Computed values

BN (F-43m), C_B-H_i associate, charge -1, spin 1/2, about Cs symmetry, nucleus: B with 4 N at 1.54 to 1.57 Å, 2.43 Å from the atom with the most spin, mean of 2 alike by DD-PBE0 on HSE06 geometries (remark: this charge is never the stable one) => isotropic hyperfine parameter a for ¹¹B 17.0 MHz, axial part b of the boron-11 hyperfine tensor (where A∥ = a + 2b) 1.94 MHz, ¹¹B nuclear quadrupole coupling eQV_zz/h -0.14 MHz, site spin magnetisation (Voronoi-cell integration) 0.021 electrons